Calculated properties

Task: estimate the PBEsol result for a (110) slab of Ti2WNi [P4/mmm] (6.6-Å-thick slab).
Answer: E_vac − E_F 4.53 eV

Q: What does PBEsol give for D4 silver antimony telluride?
A: The formation energy is -0.08 eV per atom.
When AgSbTe2 (Fm-3m) is measured, the formation enthalpy is -44.5 kJ/mol (298 K, EMF).

Task: estimate the HSE06+D3(BJ) result for a sheet of Hf2TiSe2Te4 [C2/m] (2 layers).
Answer: density of electronic states g(E) within roughly 0.2 eV on either side of the Fermi level 0.133 states/eV per atom

Q: What does MACE-MPA-0 (machine-learned potential) give for Te_{As} (site 4 of 4) in In3Ga3As4Sb2 [Pm] (1 of 8 replaced)?
A: The substitution energy E_sub is 0.14 eV.

Task: estimate the PET-OMat-S (machine-learned potential) result for PtAu3Pd2Cu6 [I4mm].
Answer: Hill shear modulus 42.71 GPa, Hill Young's modulus E_H 117.2 GPa, maximum phonon frequency at Γ (simulation cell) 216.0 cm^-1, ΔH_mix relative to Pt2PdCu3 (P4/mmm) and Au2PdCu3 (P4/mmm) -7.904 meV/atom, Poisson's ratio (Voigt–Reuss–Hill average) 0.372 and longitudinal wave velocity of the polycrystalline aggregate 3.955 km/s

Task: estimate the PBEsol result for P_{C} (next to 4 Ge) in Ge6Si5C3 [Cm] (1 of 6 replaced).
Answer: density of electronic states g(E) within roughly 0.4 eV on either side of the Fermi level 0.128 states/eV per atom

Q: What does PET-OMAD-S (machine-learned potential) give for a (110) slab of MgNb2Ir3 [P4/mmm] (8.2-Å-thick slab)?
A: The specific surface energy is 2.46 J/m².

Q: What does PBEsol give for Co6Pd3PtNi6 [Fmm2]?
A: The magnetic moment is 1.03 μB/atom.

Q: What does r2SCAN give for a (010) slab of PtSbSe [Pmn21] (20.7-Å-thick slab)?
A: The E_vac − E_F is 4.41 eV.

Q: What does r2SCAN give for In_{Ga} in Mg2Zn3Ga4 [Fmmm] (1 of 16 replaced)?
A: The density of electronic states g(E) within roughly 0.4 eV on either side of the Fermi level is 0.320 states/eV per atom.

Q: What does LDA give for V_{Nb}^0 in LiSc2NbO6 [R3] (40 atoms per supercell)?
A: The total spin magnetic moment of the cell is 5 μ_B and the largest on-site spin moment is 0.665 μ_B.

Q: What does HSE06 give for Os4Si3Ge [R3]?
A: The formation energy is -0.40 eV per atom.

Q: What does r2SCAN give for a neutral O vacancy in AcCoOsO6 [P312] (27-atom cell) (remark: doubtful)?
A: The average outward movement of the atoms coordinating the defect site is -0.016 Å and the maximum change in position of a host atom is 0.437 Å.

Task: estimate the r2SCAN result for a neutral Mn vacancy in MnIr4Ga3 [I4/mmm] (32-atom cell).
Answer: density of electronic states g(E) within roughly 0.4 eV on either side of the Fermi level 0.290 states/eV per atom, spin polarisation of the electronic states near the Fermi level 38.86 %, total spin magnetic moment of the cell 12.74 μ_B and largest on-site spin moment 3.927 μ_B

Q: What does SOGGA give for V_{Pd}^0 (site 2 of 5) in Y3TaPd12 [P4/mmm] (32 atoms per supercell)?
A: The density of electronic states g(E) within roughly 0.4 eV on either side of the Fermi level is 0.320 states/eV per atom.

Task: estimate the r2SCAN result for Ga_{Pb} in PbRu2ZrO6 [R3] (1 of 4 replaced).
Answer: substitution energy E_sub -1.03 eV